DFT results

crystal & space group & case & theory & remark & result \\
\hline
Al1 Ru3 Ti2 & #123 & - & mBEEF & - & density of states within about 0.2 eV of the Fermi level 0.388 states/eV per atom \\
ordered Au₂AgZn₀.₅Cd₀.₅ & #139 & - & HSE06 & - & density of states within about 0.2 eV of the Fermi level 0.217 states/eV per atom \\
Ca1 Cu1 Ge1 Si2 & #107 & at the lattice parameters of CaPtGeSi₂ & HSE06 & - & density of states within about 0.2 eV of the Fermi level 0.177 states/eV per atom \\
Cr7 Mn1 & #139 & - & r²SCAN & doubtful & density of states within about 0.2 eV of the Fermi level 0.375 states/eV per atom; spin polarisation near the Fermi level 55.10 %; largest spin moment on one atom 3.523 μB \\
Ag2 Co1 In1 Pd1 & #156 & - & LDA (VWN) & - & density of states within about 0.2 eV of the Fermi level 1.328 states/eV per atom; spin polarisation near the Fermi level -70.77 %; largest spin moment on one atom 1.767 μB \\
AgZnGe & F-43m & - & HSE06 & - & density of states within about 0.2 eV of the Fermi level 0.294 states/eV per atom; mean Fermi velocity 12.17 10⁵ m/s; shear modulus (Hill average) 3.79 GPa; Young's modulus (Hill average) 11.18 GPa; elastic constant C11 70.98 GPa; elastic constant C12 70.56 GPa \\
Al5 Mo3 & #65 & - & PBEsol & - & density of states within about 0.2 eV of the Fermi level 0.668 states/eV per atom; shear modulus (Hill average) 74.39 GPa; Young's modulus (Hill average) 194.2 GPa; Poisson's ratio (Hill average) 0.305; longitudinal speed of sound in a polycrystal 6.706 km/s; transverse speed of sound in a polycrystal 3.551 km/s \\
Ag2 Al3 Y1 & #191 & - & LDA (VWN) & - & density of states within about 0.2 eV of the Fermi level 0.269 states/eV per atom \\
Bi1 Ir1 Ti6 & #200 & +0.5% equibiaxial strain in (001) & vdW-DF & - & density of states within about 0.2 eV of the Fermi level 1.139 states/eV per atom \\
C2 S2 Sc1 Y3 & #156 & - & optB88-vdW & - & density of states within about 0.2 eV of the Fermi level 0.036 states/eV per atom \\
Pt1 S4 Se2 V2 & #12 & - & HSE06+D3(BJ) & - & density of states within about 0.2 eV of the Fermi level 0.206 states/eV per atom; spin polarisation near the Fermi level 39.66 %; largest spin moment on one atom 1.301 μB \\
Cd2 Zn1 & #12 & at the lattice parameters of Au₂Zn & r²SCAN & - & density of states within about 0.2 eV of the Fermi level 0.282 states/eV per atom; mean Fermi velocity 13.70 10⁵ m/s \\